Simulation summary

Within DFT-PBEsol, Zr2Ag (Cmmm) is found to have a D(E) averaged from about 0.2 eV below to about 0.2 eV above E_F of 1.465 states/eV per atom, a Voigt–Reuss–Hill shear modulus of 26.91 GPa, an isotropic Young's modulus in the Voigt–Reuss–Hill (VRH) scheme of 74.65 GPa, a Poisson's ratio (Hill) of 0.387, a longitudinal wave velocity of the polycrystalline aggregate of 4.269 km/s and an isotropic aggregate V_S of 1.831 km/s.
cubic TiPdCuIn (F4̄3m) was studied in M06-SX, where its D(E) averaged from about 0.2 eV below to about 0.2 eV above E_F equals 0.280 states/eV per atom and its mean Fermi speed equals 5.098 10⁵ m/s.
rhombohedral SnNS₃ (R3̄) was studied in SOGGA, where its D(E) averaged from about 0.2 eV below to about 0.2 eV above E_F equals 0.236 states/eV per atom.
Within vdW-DF3-opt1, trigonal Hf₆Al₂O (P3̄m1) is found to have a D(E) averaged from about 0.2 eV below to about 0.2 eV above E_F of 0.942 states/eV per atom.
Nb2SC MAX phase (P63/mmc) was studied in WC, where its D(E) averaged from about 0.2 eV below to about 0.2 eV above E_F equals 0.450 states/eV per atom.
tetragonal WNi₅Al₄ (P4/mmm) was studied in DFT-r2SCAN, where its D(E) averaged from about 0.2 eV below to about 0.2 eV above E_F equals 0.584 states/eV per atom.
rhombohedral Fe₂AsI (R3m) (P = 3 GPa) was studied in DFT (LDA), where its D(E) averaged from about 0.2 eV below to about 0.2 eV above E_F equals 1.044 states/eV per atom, its mean Fermi speed equals 1.493 10⁵ m/s, its spin polarization ratio near the Fermi energy equals 33.04 % and its maximum site-projected spin moment equals 1.922 μ_B.
Within DFT (LDA), HfCoNiSi3 (R3m) is found to have a D(E) averaged from about 0.2 eV below to about 0.2 eV above E_F of 0.354 states/eV per atom.
Within DFT-PBEsol, tetragonal Pd₂Ge (P4/nmm) is found to have a D(E) averaged from about 0.2 eV below to about 0.2 eV above E_F of 0.186 states/eV per atom, a Voigt–Reuss–Hill shear modulus of 39.63 GPa, an isotropic Young's modulus in the Voigt–Reuss–Hill (VRH) scheme of 110.4 GPa, an energy relative to the P6̄2m phase of 56.91 meV atom⁻¹, a Poisson's ratio (Hill) of 0.393 and a longitudinal wave velocity of the polycrystalline aggregate of 4.647 km/s.
Within vdW-DF2, cubic Zn₄N (Pm3̄m) is found to have a D(E) averaged from about 0.2 eV below to about 0.2 eV above E_F of 0.507 states/eV per atom, an elastic tensor component C11 of 29.54 GPa, an elastic tensor component C12 of 52.08 GPa and an elastic tensor component C44 of 10.08 GPa.
Within DFT-HSE06, cubic Sc₃GeN (Pm3̄m) (P = 3 GPa) is found to have a D(E) averaged from about 0.2 eV below to about 0.2 eV above E_F of 0.448 states/eV per atom.
bcc Sr (-1.5% biaxial strain parallel to (111)) was studied in DFT-r2SCAN, where its D(E) averaged from about 0.2 eV below to about 0.2 eV above E_F equals 1.440 states/eV per atom, its mean Fermi speed equals 2.808 10⁵ m/s, its strain energy per atom equals 2.593 meV atom⁻¹ and its mean biaxial stress (tension positive) equals -0.464 GPa.
Within r²SCAN-L, trigonal B₂Al₂NP₃ (P3m1) (+1% axial strain in the [112̄0] direction) is found to have a D(E) averaged from about 0.2 eV below to about 0.2 eV above E_F of 0.031 states/eV per atom.
Within DFT-PBEsol, monoclinic HgZnSSe (P2/m) is found to have a D(E) averaged from about 0.2 eV below to about 0.2 eV above E_F of 0.289 states/eV per atom, a Voigt–Reuss–Hill shear modulus of 30.64 GPa, an isotropic Young's modulus in the Voigt–Reuss–Hill (VRH) scheme of 81.77 GPa, a Poisson's ratio (Hill) of 0.334, a longitudinal wave velocity of the polycrystalline aggregate of 3.915 km/s and an isotropic aggregate V_S of 1.954 km/s.
orthorhombic Sr₂Os₄GeP₃ (Amm2) (P = 6 GPa) was studied in DFT-r2SCAN, where its D(E) averaged from about 0.2 eV below to about 0.2 eV above E_F equals 0.343 states/eV per atom.
cubic Ti₆NiPt (Pm3̄) was studied in DFT (LDA), where its D(E) averaged from about 0.2 eV below to about 0.2 eV above E_F equals 1.175 states/eV per atom.